Calculated properties

AgAuSc, (100) slab, approximately 9 Å thick, with Pd on the outermost Ag sites by r2SCAN => N(E) within ~0.2 eV of E_F 0.676 states/eV per atom
(110) tetragonal ordered Ta0.2Nb0.8Mo surface (space group No. 123), d_slab = 4.5 Å by r2SCAN+SOC => N(E) within ~0.2 eV of E_F 1.312 states/eV per atom
tetragonal Ag5HfMg4 (space group No. 123) by mBEEF => N(E) within ~0.2 eV of E_F 0.439 states/eV per atom
ScPt2In (space group Fm-3m), (110) surface, 11.5 Å film by BLYP (remark: doubtful) => N(E) within ~0.2 eV of E_F 0.460 states/eV per atom
(001) tetragonal TiHfSi surface (space group No. 129), d_slab = 14.5 Å by HSEsol+SOC => N(E) within ~0.2 eV of E_F 0.494 states/eV per atom
rhombohedral Ga4Co3 (space group No. 166) by r2SCAN => N(E) within ~0.2 eV of E_F 0.691 states/eV per atom
(100) tetragonal SnAu2Y2 surface (space group No. 136), d_slab = 11.7 Å by PBEsol (remark: doubtful) => N(E) within ~0.2 eV of E_F 0.620 states/eV per atom
PuAs (space group Fm-3m), (001) surface, 11.5 Å film by PBEsol => N(E) within ~0.2 eV of E_F 4.106 states/eV per atom, spin polarization P close to the Fermi level 98.75 %, maximum local spin moment 5.008 Bohr magnetons